compound; space group; case; measured; method; remark; result
BP; P6₃/mmc; sheet, 2 ML; bulk BP (adamantine, F-43m): band gap = 2.0 eV (300 K); HSEsol; -; computed band gap 0.77 eV
rock-salt NaCl; Fm-3m; (110) surface, 15.8 Å film; bulk NaCl (cubic, Fm-3m): band gap = 8.8 eV; HSEsol; -; computed smallest direct gap 5.664 eV
Sc₃Ga₂AlN₆; Cm; neutral Ga-site vacancy (site 2 of 2), simulation box of 36 atoms; -; DFT-r2SCAN; doubtful; net spin moment of the cell 1 μB
NaLiTaNbO₆; R3; -; -; DFT-PBE; -; mean electron mass 1.45 m_e
Fe₂Co₆NiSi₃; P-3m1; -; -; PET-OMat-S (machine-learned potential); -; bulk modulus 203 GPa
orthorhombic ZrRuP; -; (010) surface, t_film = 7.7 Å; -; PET-OMat-S (machine-learned potential); -; surface energy 2.16 J/m2
SiO2; -; (100) film, about 8 Å thick, with Se for the outermost O; -; DFT-PBE; doubtful; work function 3.54 eV
Rb2O6IBr; R3m; neutral O interstitial, 30-atom cell; -; DFT (LDA); -; "computed widest gap near the Fermi level 1.234 eV; computed gap between filled and empty levels 1.234 eV"
Bi₃Sb₃Se₄S₂; P3m1; neutral Sb-site vacancy (site 3 of 3), simulation box of 36 atoms; -; r2SCAN+D3(BJ); -; density of states within about 0.4 eV of the Fermi level 0.256 states/eV per atom
Li2ZrSiO5; P4/nmm; -; -; rigid-ion Morse (force field); -; bulk modulus 176 GPa
Al4TeSeS2; P3m1; -; -; r2SCAN0; -; "computed widest gap near the Fermi level 1.784 eV; computed gap between filled and empty levels 1.784 eV"
TiSb₂; I4/mcm; (101) surface, t_film = 8.7 Å; -; r2SCAN+SOC; -; work function 4.14 eV
YAlSc₄N₆; Cm; -; -; PET-OMat-S (machine-learned potential); -; "shear modulus (Hill average) 123.3 GPa; Young's modulus (Hill average) 302.4 GPa; highest zone-centre vibration of the computed cell 654.8 cm⁻¹; energy of mixing from YSc2N3 and AlSc2N3 in the C2/m structure 11.40 meV/atom; Poisson's ratio (Hill average) 0.227; longitudinal speed of sound in a polycrystal 8.770 km/s"
CaF2-type CoSi₂; -; -; -; DFT (LDA); -; "density of states within about 0.2 eV of the Fermi level 0.342 states/eV per atom; mean Fermi velocity 7.544 10⁵ m/s"
InP; P4/nmm; sheet, 2 ML; InP (zincblende, F-43m): work function = 4.65 eV; PBE+D3(BJ); -; work function 5.61 eV
Sc₂O₃; P-3m1; (0001) surface, t_film = 11.1 Å; -; DFT-PBE; -; ionization energy 6.96 eV
CsLaCdN₂; Cmc2₁; (100) surface, t_film = 5.6 Å; -; DFT-PBEsol; -; surface energy 0.78 J/m2
antifluorite K₂O; -; F on the O site, 1 of 8 replaced; -; DFT (LDA); doubtful; "net spin moment of the cell 0.000 μB; largest spin moment on one atom 0.000 μB"
Ge₂As₂Te₅; P-3m1; neutral As-site vacancy, 36-atom supercell, referenced to the pure elements; -; vdW-DF; doubtful: it includes the strain energy of another functional's geometry; defect formation energy -0.42 eV
GeBiSbTe₄; C2/m; -; -; rev-vdW-DF2; -; mean electron mass 0.10 m_e
CuAu-I-type Ga₂AsSb; -; Sn on the Sb site, 6.25% Sn doping, +2.4% biaxial strain in the (001) plane; -; DFT-PBEsol; -; "lattice constant a 4.278 Å; lattice constant c 5.754 Å; mean distance from the doped site to its 4 nearest neighbours 2.601 Å; change in volume per atom 0.287 %"
Ga₂PSb; -; (11-20) film, about 8 Å thick, with bismuth in place of the outermost antimony; -; DFT (LDA); -; ionization energy 4.91 eV
SnGeSiN4; P21/m; (100) surface, 14.2 Å film; -; HSE06+D3(BJ); doubtful: the gap is so narrow that the bands may be crossed or inverted; computed band gap 0.05 eV
FeCoNi; I4mm; (100) surface, t_film = 6.2 Å; -; DFT (LDA); doubtful: it includes the strain energy of another functional's geometry; surface energy 3.23 J/m2